Task: estimate the r²SCAN result for the (201) facet of orthorhombic AgTiRuO₆ in Cmmm (remark: perhaps lowered by a distortion).
Answer: surface energy 0.7 J/m²

Task: estimate the r2SCAN+rVV10 result for the (110) surface of Mg3CdSe4 in P-43m.
Answer: surface energy 0.6 J/m²

Q: What does r²SCAN give for the (100) facet of orthorhombic Co₉GeSi₂ in Pmmn?
A: The surface energy is 1.9 J/m².

Q: What does r²SCAN give for the (101̄0) facet of rhombohedral MnGa₁₅As₁₅Se in R3m?
A: The surface energy is 0.9 J/m².

Q: What does r2SCAN+rVV10 give for the (001) surface of Hg10GeTcSe4S8 in P1 (remark: perhaps lowered by a distortion)?
A: The surface energy is 0.2 J/m².

Q: What does r2SCAN+rVV10 give for the (010) facet of orthorhombic Cs₂CaO₂ in Ibam?
A: The surface energy is 0.4 J/m².

Q: What does r²SCAN give for the (210) facet of cubic ScNbRu₂ in F4̄3m (remark: perhaps lowered by a distortion)?
A: The surface energy is 1.5 J/m².

Q: What does r²SCAN give for the (131) facet of orthorhombic Ta₃SiN in Cmcm?
A: The surface energy is 2.0 J/m².

Q: What does r²SCAN give for the (211) facet of cubic NiPt in Fd3̄m?
A: The surface energy is 2.0 J/m².

Q: What does r2SCAN+rVV10 give for the (001) facet of tetragonal RuInGa₂ in P4₂/mnm?
A: The surface energy is 1.5 J/m².

Task: estimate the r2SCAN+rVV10 result for the (001) surface of Ta3Ir4Al2Sb3 in P-42m.
Answer: surface energy 2.3 J/m²

Task: estimate the r2SCAN+rVV10 result for the (101) facet of tetragonal NaGaSe₂ in I4̄2d.
Answer: surface energy 0.5 J/m²

Task: estimate the r2SCAN+rVV10 result for the (112) surface of Mg5Bi2Se2 in I-42d (remark: perhaps lowered by a distortion).
Answer: surface energy 0.6 J/m²

Task: estimate the r²SCAN result for the (10-10) surface of Zr15WO9N16 in R3.
Answer: surface energy 1.7 J/m²

Q: What does r2SCAN+rVV10 give for the (010) facet of orthorhombic barium metaborate in Aea2?
A: The surface energy is 0.4 J/m².

Task: estimate the r²SCAN result for the (103) facet of orthorhombic Mn₂CoSn in Imm2.
Answer: surface energy 1.1 J/m²

Q: What does r²SCAN give for the (101̄1) facet of rhombohedral Pd₃Al₄Ge in R3m?
A: The surface energy is 1.4 J/m².

Q: What does r²SCAN give for the (110) facet of cubic RuIr₃Sn₈ in Pm3̄m?
A: The surface energy is 1.0 J/m².

Q: What does r²SCAN give for the (112) facet of orthorhombic CaAlBO₄ in Pnma (remark: may be polar)?
A: The surface energy is 1.4 J/m².

Task: estimate the r²SCAN result for the (101) facet of orthorhombic TiTaB₃ in Cmcm.
Answer: surface energy 3.4 J/m²

Task: estimate the r2SCAN+U result for the (0001) facet of rhombohedral trinickel tellurate in R3.
Answer: surface energy 1.0 J/m²

Q: What does r²SCAN give for the (101̄4) facet of hexagonal CaAu₃Cd₂ in P6₃/mmc (remark: perhaps lowered by a distortion)?
A: The surface energy is 0.8 J/m².

Task: estimate the r²SCAN result for the (001) facet of tetragonal Rb₂PdGeO₄ in P4₂/n (remark: perhaps lowered by a distortion).
Answer: surface energy 0.5 J/m²

Task: estimate the r2SCAN+U result for the (101̄0) facet of hexagonal K₂Ni₂Si₂O₇ in P6₃/mcm.
Answer: surface energy 0.6 J/m²

Q: What does r²SCAN give for the (20-21) surface of YThCu6Be4 in P6/mmm?
A: The surface energy is 1.7 J/m².

Task: estimate the r²SCAN result for the (21-30) surface of Hf2W3Al in P63/mmc.
Answer: surface energy 2.8 J/m²